DFT results

rhombohedral AgO [R-3]
functional: DFT (r2SCAN)
density: 7.88 g/cc
formation energy with respect to competing phases: 34 meV atom⁻¹
E_coh: 2.98 eV/atom
density of states at the Fermi level: 0.57 per eV per atom
experimental value: AgO (P21/c): density = 7.483 g/cm³ (298 K)